First-principles data

CaRh3Si2 [P6/mmm]; DFT (r2SCAN); theoretical band gap 0.00 eV
Cs5I4Cl [P4/mmm]; hybrid DFT (HSE06); theoretical band gap 4.94 eV
CsLaTe4 [P4/nbm]; hybrid DFT (HSE06); theoretical band gap 1.01 eV
Cs2AgBiI6 (cesium silver bismuth iodide) [Fm-3m]; hybrid DFT (HSE06); theoretical band gap 1.46 eV
K2P3 [Fddd]; DD-RSH-CAM; theoretical band gap 2.30 eV
rhombohedral potassium niobate; hybrid DFT (HSE06); theoretical band gap 3.67 eV
BeBr2 (beryllium bromide) [Pmc2_1]; HSE06+D3; theoretical band gap 5.85 eV
ZnHfO2F2 [P2/c]; hybrid DFT (HSE06); theoretical band gap 5.91 eV
BaSO4 [Fm-3m]; hybrid DFT (HSE06); theoretical band gap 4.98 eV
KRaSeF [P4/nmm]; hybrid DFT (HSE06); theoretical band gap 3.05 eV
Rb2Hg3Te4 [Ibam]; DFT (r2SCAN); theoretical band gap 1.55 eV
Cs3InCl6 [P21/c]; r2SCAN+rVV10; theoretical band gap 4.48 eV
Ca2IrAlP2 [Ibam]; vdW-DF3-opt2; theoretical band gap 0.00 eV
V2ReMn [Fm-3m]; DFT (r2SCAN); theoretical band gap 0.00 eV
(H3O)2NaAl3F12 [R-3m]; GW (G₀W₀@r2SCAN); theoretical band gap 12.82 eV
MnSe (manganese selenide) [P4/nmm]; hybrid DFT (HSE06); theoretical band gap 3.09 eV; vs observed: MnSe (NaCl type, Fm-3m): band gap = 2.5 eV
Ar2AgVF6 [Fm-3m]; hybrid DFT (HSE06); theoretical band gap 2.99 eV
Hf2Co5NiB2 [P4/mbm]; DFT (r2SCAN); theoretical band gap 0.00 eV
Rb3ZnP2H [Cm]; DFT (r2SCAN); theoretical band gap 1.34 eV
AgF (silver fluoride) [P6_3/mmc]; hybrid DFT (HSE06); theoretical band gap 1.51 eV; vs observed: AgF (rocksalt, Fm-3m): band gap = 2.8 eV (indirect)
W3AsTe5 [C2/m]; r2SCAN+rVV10; theoretical band gap 0.00 eV
Cs2Tl3I5Br2 [P4/mmm]; DD-RSH-CAM with spin-orbit coupling; theoretical band gap 1.63 eV
LiYSiSe4 [P2_1]; an optimally tuned hybrid with spin-orbit coupling; theoretical band gap 3.56 eV
TlCuO2 [Cmcm]; hybrid DFT (HSE06); theoretical band gap 1.27 eV